At the LAK on r²SCAN geometries level, an O atom (bonded to 2 In and 1 Ga at 1.84 to 2.14 Å) in amorphous InGaZnO4 (cooled at 270 K/ps) (defect-free, quenched sample 5) (remark: such values missed their lab check; a learned potential made the glass) shows a C_Q(¹⁷O) of 5.66 MHz.